Calculated properties

formula; system; functional; result
gaseous LaCp2(nPr); -; PBE0-D3(BJ); "shortest La-C distance (centre to ligand) 2.491 Å; longest La-C distance (centre to ligand) 2.819 Å; intrinsic atomic orbital charge on the central La 1.13 e; Bader charge on the central La 1.86 e"
gaseous LaCp3(NCMe); NCMe: acetonitrile; PBE0-D3(BJ); "shortest La-C distance (centre to ligand) 2.822 Å; longest La-C distance (centre to ligand) 2.851 Å; La-N distance (centre to ligand) 2.675 Å; intrinsic atomic orbital charge on the central La 1.07 e; Bader charge on the central La 1.90 e"
gaseous LaCp3⁺; doublet, cation of: tris(cyclopentadienyl)lanthanum; ωB97X-D3(BJ); "shortest La-C distance (center to ligand) 2.733 Å; longest La-C distance (center to ligand) 2.931 Å; smallest Cp-La-Cp angle 115 degrees; largest Cp-La-Cp angle 129 degrees"
gaseous LaCp2Ph; -; PBE0-D3(BJ); "shortest La-C distance (centre to ligand) 2.447 Å; longest La-C distance (centre to ligand) 2.810 Å; intrinsic atomic orbital charge on the central La 1.08 e; Bader charge on the central La 1.85 e"
gaseous LaCp3(PMe3); -; PBE0-D3(BJ); "shortest La-C distance (centre to ligand) 2.818 Å; longest La-C distance (centre to ligand) 2.859 Å; La-P distance (centre to ligand) 3.067 Å; intrinsic atomic orbital charge on the central La 0.96 e; Bader charge on the central La 1.84 e"
gaseous LaCp2; name: bis(cyclopentadienyl)lanthanum; ωB97X-D3(BJ); "shortest La-C distance (center to ligand) 2.720 Å; longest La-C distance (center to ligand) 2.802 Å; Cp-La-Cp angle 131 degrees"
gaseous LaCp3(CO); -; PBE0-D3(BJ); "shortest La-C distance (centre to ligand) 2.726 Å; longest La-C distance (centre to ligand) 2.846 Å; intrinsic atomic orbital charge on the central La 0.98 e; Bader charge on the central La 1.86 e"
gaseous LaCp2(NHMe); -; PBE0-D3(BJ); "shortest La-C distance (centre to ligand) 2.797 Å; longest La-C distance (centre to ligand) 2.826 Å; La-N distance (centre to ligand) 2.260 Å; intrinsic atomic orbital charge on the central La 1.15 e; Bader charge on the central La 1.93 e"
gaseous LaCp⁻; doublet, anion of: (cyclopentadienyl)lanthanum; ωB97X-D3(BJ); "shortest La-C distance (center to ligand) 2.727 Å; longest La-C distance (center to ligand) 2.800 Å"
gaseous LaCp2⁺; singlet, cation of: bis(cyclopentadienyl)lanthanum; ωB97X-D3(BJ); "shortest La-C distance (center to ligand) 2.691 Å; longest La-C distance (center to ligand) 2.752 Å; Cp-La-Cp angle 129 degrees"
gaseous La(dmp)3; dmp: 3-dimethylaminopropyl; PBE0-D3(BJ); "shortest La-C distance (centre to ligand) 2.573 Å; longest La-C distance (centre to ligand) 2.579 Å; shortest La-N distance (centre to ligand) 2.712 Å; longest La-N distance (centre to ligand) 2.864 Å; intrinsic atomic orbital charge on the central La 1.10 e; Bader charge on the central La 1.97 e"
gaseous LaCp2(SH); -; PBE0-D3(BJ); "shortest La-C distance (centre to ligand) 2.759 Å; longest La-C distance (centre to ligand) 2.808 Å; La-S distance (centre to ligand) 2.733 Å; intrinsic atomic orbital charge on the central La 1.10 e; Bader charge on the central La 1.89 e"